DFT results

Q: What does PBE0 give for the strontium oxide SrO2 in No. 139?
A: The magnetization M is 0.0 Bohr magnetons per atom.